When Sc$_{3}$Bi$_{2}$Se in Fddd is calculated with DFT (r2SCAN), the enthalpy of formation is -1.13 eV/atom. We ran HSEsol on CsLiZrS3 in Cmcm and found that its enthalpy of formation is -1.69 eV/atom. When VSbO$_{5}$ in P2$_{1}$/c is calculated with DFT (r2SCAN), the enthalpy of formation is -1.92 eV/atom. We ran DFT (r2SCAN) on Ag2MgGeTe4 in I-4 and found that its enthalpy of formation is -0.33 eV/atom.